zircon-type hafnium(IV) silicate, (N(O)–Si(Hf)) defect complex
functional: DFT-HSE06
remark: N_O–Si_Hf(+5) may not be converged
total magnetic moment in charge state +5: 0 Bohr magnetons

4H-carborundum, (Mg(Si)–P(Si)) defect complex
functional: DFT-HSE06
total magnetic moment in charge state +1: 2 Bohr magnetons
total magnetic moment in charge state 0: 1 Bohr magnetons
total magnetic moment in charge state -1: 0 Bohr magnetons

monoclinic ZrO2 [P21/c], C on O's site next to Y on Zr's site
functional: DFT-HSE06
total magnetic moment in charge state +3: 0 Bohr magnetons
total magnetic moment in charge state +2: 1 Bohr magnetons
total magnetic moment in charge state 0: 1 Bohr magnetons
total magnetic moment in charge state -1: 0 Bohr magnetons
total magnetic moment in charge state -3: 0 Bohr magnetons

hexagonal boron nitride, (Be(B)–Mg(B)) defect complex
functional: DFT-HSE06
remark: Be_B–Mg_B(0) has rearranged away from the named sites
total magnetic moment in charge state 0: 2 Bohr magnetons

monoclinic hafnium dioxide [P2₁/c], (In(Hf)–Mg(Hf)) defect complex
functional: DFT-HSE06
remark: the host may rearrange around In_Hf–Mg_Hf(+1)
total magnetic moment in charge state +1: 2 Bohr magnetons

alpha-aluminium oxide [R3̄c], Ge(Al)
functional: DFT-HSE06
remark: some electrons of Ge_Al(-3) may be the host's own
total magnetic moment in charge state -3: 0 Bohr magnetons

wurtzite gallium mononitride, (C(N)–F(N)) defect complex
functional: DFT-HSE06
total magnetic moment in charge state +2: 1 Bohr magnetons
total magnetic moment in charge state +1: 0 Bohr magnetons
total magnetic moment in charge state -1: 0 Bohr magnetons

rutile germanium oxide [P4₂/mnm], (N(O)–Hᵢ) defect complex
functional: DFT-HSE06
total magnetic moment in charge state +1: 1 Bohr magnetons
total magnetic moment in charge state 0: 0 Bohr magnetons

quartz (silicon(IV) oxide) [P3₂21], (N(O)–Naᵢ) defect complex
functional: DFT-HSE06
total magnetic moment in charge state +1: 1 Bohr magnetons
total magnetic moment in charge state 0: 0 Bohr magnetons

2H-aluminium nitride, (Be(Al)–Be(Al)) defect complex
functional: DFT-HSE06
remark: the host may rearrange around Be_Al–Be_Al(+1)
total magnetic moment in charge state +1: 1 Bohr magnetons

c-elemental silicon, (C(Si)–Hᵢ) defect complex
functional: DFT-HSE06
total magnetic moment in charge state +1: 0 Bohr magnetons
total magnetic moment in charge state 0: 1 Bohr magnetons
total magnetic moment in charge state -1: 0 Bohr magnetons

2H-tungsten(IV) selenide [P6₃/mmc], P(Se)
functional: DFT-HSE06
total magnetic moment in charge state 0: 1 Bohr magnetons
total magnetic moment in charge state -1: 0 Bohr magnetons